DFT results

HSE06+D3(BJ)//r2SCAN+rVV10 run on a 6-atom Al cluster on Si(111), with one H on each top Si atom, lowest form found, unreacted with the surface (remark: the same calculation in r2SCAN+rVV10 missed its lab check; a larger cell may hold a lower, longer shape; rests on an intact structure that is metastable against reacting with the surface; the heaped form may be barely stable, or a saddle) finished: per-atom atomisation energy of the adsorbed cluster into gas-phase atoms, leaving the clean slab = 2.17 eV, energy cost of dividing into two surface-bound clusters with 4 and 2 atoms = 2.57 eV